DFT results

At the r²SCAN level, monoclinic Ca₂PtAu (P2₁/m, no. 11) shows a colour CIELAB (L*) of 74, a colour CIELAB (a*) of -4, a colour CIELAB (b*) of 5 and a colour CIELAB (C*) of 6.
According to r²SCAN, orthorhombic CaAuInAl (Cmc2₁, no. 36) has a colour CIELAB (L*) of 79, a colour CIELAB (a*) of 3, a colour CIELAB (b*) of -6 and a colour CIELAB (C*) of 6.
According to r²SCAN, LaIn2Pb (P4/mmm) has a colour CIELAB (L*) of 87, a colour CIELAB (a*) of 0.00, a colour CIELAB (b*) of 7 and a colour CIELAB (C*) of 7.
At the r²SCAN level, tetragonal CuAg₃Zn₁₂ (P4/mmm, no. 123) shows a colour CIELAB (L*) of 91, a colour CIELAB (a*) of 0.00, a colour CIELAB (b*) of 0.00 and a colour CIELAB (C*) of 0.00.
At the r²SCAN level, tetragonal CaAu₄Ga₄ (P4₂/nmc, no. 137) shows a colour CIELAB (L*) of 86, a colour CIELAB (a*) of 0.00, a colour CIELAB (b*) of 4 and a colour CIELAB (C*) of 4.
According to r²SCAN, orthorhombic Rh₃Pt₂Ga₃ (Immm, no. 71) has a colour CIELAB (L*) of 79, a colour CIELAB (a*) of 2, a colour CIELAB (b*) of 5 and a colour CIELAB (C*) of 5.
At the r²SCAN level, Mg2Pt4Cu3 (C2/m) shows a colour CIELAB (L*) of 83, a colour CIELAB (a*) of 0.00, a colour CIELAB (b*) of 4 and a colour CIELAB (C*) of 4.
At the r²SCAN level, monoclinic Ti₃AlN (C2/m, no. 12) shows a colour CIELAB (L*) of 77, a colour CIELAB (a*) of 0.00, a colour CIELAB (b*) of 2 and a colour CIELAB (C*) of 2.
According to r²SCAN, tetragonal WIr₃Ga₂ (P4/mmm, no. 123) has a colour CIELAB (L*) of 80, a colour CIELAB (a*) of 3, a colour CIELAB (b*) of 7 and a colour CIELAB (C*) of 7.
According to r²SCAN, orthorhombic SrMg₄Pt (Pmma, no. 51) has a colour CIELAB (L*) of 86, a colour CIELAB (a*) of -2, a colour CIELAB (b*) of 2 and a colour CIELAB (C*) of 3.
According to r²SCAN, orthorhombic CaMg₄Cu (Pmma, no. 51) has a colour CIELAB (L*) of 92, a colour CIELAB (a*) of -1, a colour CIELAB (b*) of 0.00 and a colour CIELAB (C*) of 1.
At the r2SCAN+rVV10 level, tetragonal Ni₅SnTe₂ (I4/mmm, no. 139) shows a colour CIELAB (L*) of 82, a colour CIELAB (a*) of 0.00, a colour CIELAB (b*) of 9 and a colour CIELAB (C*) of 9.
According to r²SCAN, monoclinic ZrPdZn₂ (P2₁/m, no. 11) has a colour CIELAB (L*) of 79, a colour CIELAB (a*) of -2, a colour CIELAB (b*) of 3 and a colour CIELAB (C*) of 3.
At the r²SCAN level, orthorhombic La₄Ni₃Ge (Pmm2, no. 25) shows a colour CIELAB (L*) of 78, a colour CIELAB (a*) of 0.00, a colour CIELAB (b*) of 1 and a colour CIELAB (C*) of 1.
At the r²SCAN level, orthorhombic Sr₃Zn₃Al₂ (Cmcm, no. 63) shows a colour CIELAB (L*) of 80, a colour CIELAB (a*) of 1, a colour CIELAB (b*) of 3 and a colour CIELAB (C*) of 3.
According to r2SCAN+rVV10, 1T-Ta₂CS₂ (P3̄m1, no. 164) has a colour CIELAB (L*) of 59, a colour CIELAB (a*) of -2, a colour CIELAB (b*) of -9 and a colour CIELAB (C*) of 10.
According to r²SCAN, Bi2InS4 (Pbam) has a colour CIELAB (L*) of 66, a colour CIELAB (a*) of -5, a colour CIELAB (b*) of -9 and a colour CIELAB (C*) of 10.
According to r²SCAN, monoclinic PtAg₆Au₅ (C2/m, no. 12) has a colour CIELAB (L*) of 84, a colour CIELAB (a*) of 1, a colour CIELAB (b*) of 12 and a colour CIELAB (C*) of 12.
According to r²SCAN, tetragonal TiRuRhZn (P4mm, no. 99) has a colour CIELAB (L*) of 78, a colour CIELAB (a*) of 1, a colour CIELAB (b*) of -2 and a colour CIELAB (C*) of 2.
At the r²SCAN level, tetragonal Nb₄WMn₅ (P4/mmm, no. 123) shows a colour CIELAB (L*) of 83, a colour CIELAB (a*) of 1, a colour CIELAB (b*) of 2 and a colour CIELAB (C*) of 2.
According to r²SCAN, Mg3Ag2Ga9 (Immm) has a colour CIELAB (L*) of 88, a colour CIELAB (a*) of 0.00, a colour CIELAB (b*) of -1 and a colour CIELAB (C*) of 1.
At the r2SCAN+rVV10 level, La2Bi2TeSe (P4mm) shows a colour CIELAB (L*) of 64, a colour CIELAB (a*) of 1, a colour CIELAB (b*) of -4 and a colour CIELAB (C*) of 4.
At the r²SCAN level, tetragonal Cu₂ZnAsS₄ (I4̄2m, no. 121) shows a colour CIELAB (L*) of 61, a colour CIELAB (a*) of 2, a colour CIELAB (b*) of 0.00 and a colour CIELAB (C*) of 2.
At the r²SCAN level, tetragonal Y₂PtCu₃Ge₄ (P4̄m2, no. 115) shows a colour CIELAB (L*) of 77, a colour CIELAB (a*) of 3, a colour CIELAB (b*) of -1 and a colour CIELAB (C*) of 3.
According to r²SCAN, tetragonal NbPd₉Cu₂ (P4/mmm, no. 123) has a colour CIELAB (L*) of 84, a colour CIELAB (a*) of -1, a colour CIELAB (b*) of 6 and a colour CIELAB (C*) of 6.
According to r2SCAN+rVV10, trigonal Pt₂TeS₆ (P3̄1m, no. 162) has a colour CIELAB (L*) of 73, a colour CIELAB (a*) of 0.00, a colour CIELAB (b*) of -3 and a colour CIELAB (C*) of 3.
At the r²SCAN level, SrPd2In2 (C2/m) shows a colour CIELAB (L*) of 84, a colour CIELAB (a*) of 1, a colour CIELAB (b*) of 14 and a colour CIELAB (C*) of 14.
At the r²SCAN level, tetragonal ScAu₈ (I4/mmm, no. 139) shows a colour CIELAB (L*) of 75, a colour CIELAB (a*) of 21, a colour CIELAB (b*) of -1 and a colour CIELAB (C*) of 21.
At the r²SCAN level, orthorhombic Nb₂Ru₅Ir (Pbam, no. 55) shows a colour CIELAB (L*) of 82, a colour CIELAB (a*) of 0.00, a colour CIELAB (b*) of -8 and a colour CIELAB (C*) of 8.
At the r²SCAN level, tetragonal W₂AlB₂ (P4/mbm, no. 127) shows a colour CIELAB (L*) of 72, a colour CIELAB (a*) of 3, a colour CIELAB (b*) of -2 and a colour CIELAB (C*) of 4.
According to r²SCAN, hexagonal Mg₁₄SnSb (P6̄m2, no. 187) has a colour CIELAB (L*) of 94, a colour CIELAB (a*) of -1, a colour CIELAB (b*) of 0.00 and a colour CIELAB (C*) of 1.
According to r²SCAN, orthorhombic Mg₂Ag₅Au (Pbam, no. 55) has a colour CIELAB (L*) of 90, a colour CIELAB (a*) of 9, a colour CIELAB (b*) of 6 and a colour CIELAB (C*) of 11.